Simulation summary

formula	case	functional	remark	deformation energy of the surface [eV]	deformation energy of the adsorbate [eV]	interaction energy of the deformed adsorbate and surface [eV]	nonlocal dispersion term of the adsorption energy [eV]	zero-point energy change on adsorption [eV]	highest harmonic wavenumber of the adsorbate [cm-1]
BI$_{3}$ on the bare copper (111) surface	undissociated, 1.14 molecules/nm²	r2SCAN+rVV10	at best metastable, as a reacted form is lower in r2SCAN+rVV10	0.05	2.14	-4.62	-0.78	-0.03	430